First-principles data

third intermediate in the aqueous cleavage of the Si-O bond of Si(CF3)(OH)2-OSiH3 (a cluster model of a low-k film or a silane's monolayer) by water, 3 further explicit waters, in pure water, associative path; at this point: adduct by ωB97M-V/SMD//B3LYP-D4 → Si–O(leaving group) Wiberg bond index 0.37, q_IAO(central Si) 1.74 e, IAO partial charge of the leaving oxygen atom -0.85 e
intermediate in the aqueous cleavage of the Si-O bond of Si(CH=CH2)(CH3)2-OSiH3 (a cluster model of a silylated oxide or low-k film) by OH⁻, 3 further explicit waters, etchant at 1 mol/L, associative path; at this point: adduct by ωB97M-V/SMD//B3LYP-D4 → Si–O(leaving group) Wiberg bond index 0.38, q_IAO(central Si) 1.50 e, IAO partial charge of the leaving oxygen atom -1.02 e
intermediate in H3PO4-assisted hydrolysis of the Si-O bond of SiH2(GeH3)-OH, a SiGe cluster model, in aqueous solution, 3 further explicit waters, etchant at 1 mol/L, associative path; at this point: adduct by ωB97M-V/SMD//B3LYP-D4 → Si–O(leaving group) Wiberg bond index 0.47, q_IAO(central Si) 0.84 e, IAO partial charge of the leaving oxygen atom -0.73 e
first transition state in the aqueous cleavage of the Si-O bond of Si(C6H5)(OH)2-OSiH3 (a cluster model of a low-k film or a silane's monolayer) by HF2⁻, 3 further explicit waters, etchant at 1 mol/L, associative path; at this point: Si-F forms by ωB97M-V/SMD//B3LYP-D4 → Si–O(leaving group) Wiberg bond index 0.62, q_IAO(central Si) 1.81 e, IAO partial charge of the leaving oxygen atom -1.03 e, Wiberg index for the partially formed Si-F bond 0.22
third transition state in the aqueous cleavage of the Si-O bond of SiF3-OH by water (helped by H3PO4), 3 further explicit waters, etchant at 1 mol/L, associative path; at this point: H transfer by ωB97M-V/SMD//B3LYP-D4 (remark: a structure keeps a stray imaginary mode) → Si–O(leaving group) Wiberg bond index 0.58, q_IAO(central Si) 2.03 e, IAO partial charge of the leaving oxygen atom -0.76 e
fourth transition state in the aqueous cleavage of the Si-O bond of SiF3-OTi(OH)3 (a cluster model of a silicate of Ti) by HF, 3 further explicit waters, etchant at 1 mol/L, associative path; at this point: H transfer by ωB97M-V/SMD//B3LYP-D4 → Si–O(leaving group) Wiberg bond index 0.44, q_IAO(central Si) 1.98 e, IAO partial charge of the leaving oxygen atom -0.80 e
second transition state in the aqueous cleavage of the Si-O bond of Si(OH)3-OH by HF, 4 further explicit waters, etchant at 1 mol/L, associative path; at this point: H transfer by ωB97M-V/SMD//B3LYP-D4 → Si–O(leaving group) Wiberg bond index 0.48, q_IAO(central Si) 1.92 e, IAO partial charge of the leaving oxygen atom -0.80 e
first intermediate in the aqueous cleavage of the Si-O bond of Si(NH2)3-OSiH3 (a cluster model of silicon oxynitride) by two HF, 3 further explicit waters, etchant at 1 mol/L, its parts already together, associative path; at this point: adduct by ωB97M-V/SMD//B3LYP-D4 → Si–O(leaving group) Wiberg bond index 0.68, q_IAO(central Si) 1.83 e, IAO partial charge of the leaving oxygen atom -1.02 e, Wiberg bond index (WBI) for the new Si-F bond 0.49